Simulation summary

Task: estimate the r²SCAN+rVV10 result for zinc-blende-type ZnS alloyed with Ca at a cation fraction of 4.17% (no applied stress, one SQS realization with cell contents Zn46Ca2S48) (remark: not checked against measurements).
Answer: energy difference from the wurtzite phase, E − E_wurtzite -3.0 meV per formula unit

Task: estimate the r²SCAN+rVV10 result for polar orthorhombic (Pca21) HfO2 with La on 12.5% of the cation sites and compensating vacancies on 3.12% of the O sites, with the dopants filling adjacent cation planes in turn, normal to the polar phase's b axis (stress-free, Hf28La4O62 cell, uniform polarization reversal with oxygen crossing the cation planes, through Pbcm) (remark: includes an atom's hop to another site).
Answer: average anion displacement during polarization switching, measured against the cations 0.706 Å and effective charge of an anion over its travel -2.04 e

Task: estimate the r²SCAN ΔSCF on r²SCAN+rVV10 geometries result for an N atom (bonded to 2 C and Mo; accepting an H bond from O) of intact adsorbed Mo(NMe2)4 on amorphous HfO2 with 6.7 OH groups/nm² (at a coverage of 0.84/nm²) (remark: not checked against measurements; one small patch, and a learned potential made the glass; a lower magnetic state wasn't used; at best metastable, as a reacted form is lower).
Answer: N 1s core-level shift (CLS) vs. N bonded to 2 C and Mo in gas-phase Mo(NMe2)4 -0.87 eV, initial-state part of the N 1s shift (relative to N bonded to 2 C and Mo in gaseous Mo(NMe2)4) -0.09 eV and final-state (screening) part of the N 1s shift (relative to N bonded to 2 C and Mo in gaseous Mo(NMe2)4) -0.78 eV

Task: estimate the DFT-r2SCAN result for an In atom (bonded to 6 O at 2.12 to 2.19 Å) in a-InGaO (In:Ga = 1:2) (defect-free quenched configuration #6) (remark: such values missed their lab check, which had only other elements; a learned potential made the glass).
Answer: ¹¹⁵In NQCC (C_Q) 104 MHz and asymmetry parameter η of the electric field gradient tensor 0.40

Task: estimate the PBEsol ΔSCF on r²SCAN+rVV10 geometries result for a C atom (bonded to 3 H and C; one of 2 alike) of intact adsorbed ZnEt2 on bare Cu(111) (coverage 0.67 per nm²) (remark: not checked against measurements; at best metastable, as a reacted form is lower).
Answer: C 1s core-level shift vs. C bonded to 3 H and C in gaseous DEZ (adsorbate-free surface work function added) -1.44 eV

Q: What does DFT-r2SCAN give for Ni at the coherent interface of Rh(111) with Ru(0001) (one solute atom per 0.75 nm², matched at 1:1 surface cells, rotated by 0°, Ru strained by -0.6% and -0.6%) (remark: this method missed its lab check; an idealized interface, with no sites tried inside the Ru; the host has moments that may be an artifact; the conductor would break within itself first)?
A: The Rice-Wang change in work of separation per solute atom, solute on the Rh fracture surface (negative if embrittling) is -0.21 eV and the Δ(2γ_int), solute on the Rh fracture surface is -0.04 J/m2.

Task: estimate the DFT-r2SCAN result for the hydrogen interstitial complexed with the hydrogen interstitial (H_i–H_i) in zinc-blende ZnSe (charge 0, D2d symmetry, local vibrational mode: the highest of 3, mainly a stretch of H-H).
Answer: mode kinetic energy fraction on one of the two defect H atoms 0.50, modal KE fraction on the other defect H 0.50 and tilt of the oscillation direction away from ⟨100⟩ for the other H atom of the defect complex 2 °

Q: What does r²SCAN ΔSCF give for an O atom (neighbours Ga at 1.92 Å (which has 5 O), Ga at 1.96 Å (5 O), Zn at 1.96 Å (4 O), Zn at 2.18 Å (4 O); 2.53 Å from the defect) at interstitial H (charge -1; as H on metal; nearest metals Zn at 1.7 Å, Ga at 1.7 Å, Zn at 2.8 Å, Ga at 3.1 Å and Ga at 3.1 Å) in a-GaZnO (Ga:Zn = 5:1) (remark: not checked against measurements; a learned potential made the glass; usually not the lowest form at this charge; without the cell's charged background, about 0.2 eV higher per unit of positive charge)?
A: The XPS chemical shift ΔE_b of the O 1s level relative to its mean in the defect-free film is -0.86 eV.

Task: estimate the r²SCAN+rVV10 result for the reaction O-H* + Si2Cl6 → O-Si(SiCl3)Cl2* + HCl (first ligand exchange; SiCl3 = trichlorosilyl) on α-quartz SiO2(0001) with 9.7 geminal silanols per nm² (1.44 nm² cell) (remark: the saddle covers only part of the step).
Answer: Bader charge of reacting Si (TS) 2.33 e and Bader charge of reacting Cl (TS) -0.75 e

Task: estimate the RPBE result for an individual Y atom on the (10-10) surface of Ru (remark: the same calculation in r2SCAN+rVV10 missed its lab check on metal adatoms; the program warned about an electronic state; the slab's magnetism may be an artefact).
Answer: adatom adsorption energy E_ads (gas-phase atom as zero, negative if bound) -5.614 eV

Q: What does r²SCAN+rVV10 give for a germanium dangling bond with three oxygen neighbors close to the interface of nitrided GeO2 with Ge(001) (5.1 Å into the amorphous GeO2 from interface 1, total charge 0, reaction: Ge• + HF → Ge-F + H) (remark: one path at one site in one model; the released atom ends up bonded, not free; not checked against measurements)?
A: The E_IS relative to neutral DB + HF(g) is -0.54 eV, the TS energy referenced to the separated reactants, neutral dangling bond and gas-phase HF is 1.07 eV and the final-state energy relative to the isolated neutral dangling bond and gas-phase HF is -0.62 eV.

Task: estimate the rev-vdW-DF2 result for atomic F on the Mo(110) surface (the most weakly bound atom of an adsorbed layer of 10.7 F atoms/nm² (6 per cell), with the others left on the surface, most stable site).
Answer: maximum displacement of a substrate atom due to all F atoms in the supercell 0.24 Å and host-lattice strain energy per cell due to all F atoms 0.52 eV